## PtS2Se2Sn (P2/m, monoclinic)
rVV10 results
calculated band gap: 0.35 eV

## In3GaAs3Sb (Pm), on the lattice of In3GaP3Sb
r2SCAN results
remark: without LO-TO splitting
ω_max(Γ): 251 cm-1

## NaFeI4 (I-4)
HSE06 results
net magnetic moment μ: 0.00 μB/atom

## AgAl3FeMn (I4/mmm, tetragonal)
PET-OMat-S (machine-learned potential) results
E_f: -0.22 eV/atom

## HfI6Ru (P-31m, trigonal), +1.5% (0001) biaxial strain
r2SCAN+D3(BJ) results
lowest Γ-point phonon frequency excluding acoustic modes (imaginary reported as negative): -48.20 cm-1

## AgZn2Zr (P4/mmm, tetragonal)
PBEsol results
K0: 109 GPa

## InIr3 (Pm-3m, cubic), lattice parameters set to Pt3In values
LDA results
remark: doubtful
Fermi velocity averaged over the Fermi surface: 3.050 10⁵ m/s

## Cl5CsIn4 (I4/m, tetragonal)
rev-vdW-DF2 results
effective mass of electrons: 0.61 m_0

## Al2Cu4HfSr (P-6m2, hexagonal)
r2SCAN+SOC results
V/N: 17.7 Å³ per atom

## IrMgTlZr (F-43m, cubic)
LDA results
E_f: -0.34 eV/atom

## CdCu2S2SiTe2 (Fmm2, orthorhombic), P = 2 GPa
SG4 results
V/N: 22.0 Å³ per atom

## GaSi2Y (P4/mmm, tetragonal)
r2SCAN+rVV10 results
electronic DOS in a window of about ±0.2 eV centered on the Fermi energy: 0.359 states/eV per atom

## Mo5Ru (P4/mmm), on the lattice of Ta5Ru
LDA+SOC results
electronic DOS in a window of about ±0.2 eV centered on the Fermi energy: 1.142 states/eV per atom

## Ga2Al2As3Sb (Fmm2)
r2SCAN results
V/N: 24.3 Å³ per atom

## NiPSe (P3m1, trigonal)
r2SCAN+rVV10 results
density: 5.790 g/cm^3
average nearest-neighbour interatomic distance: 2.288 angstrom
lattice constant a: 3.509 angstrom
c-axis lattice parameter: 4.535 angstrom
⟨dNN⟩ (Se site, 3-fold coordination): 2.377 angstrom

## Al3InN2Sb2 (R3m, rhombohedral)
PET-OMAD-S (machine-learned potential) results
E_f: -0.09 eV/atom